First-principles data

formula  space group  case  theory  transition-state ruthenium magnetic moment [Bohr magnetons]  saddle-point relaxation volume [Å3]  nearest ruthenium-titanium distance at the transition state [Å]
Ti  P63/mmc  Ru migration by the interstitial mechanism  r²SCAN  0  15.3  2.34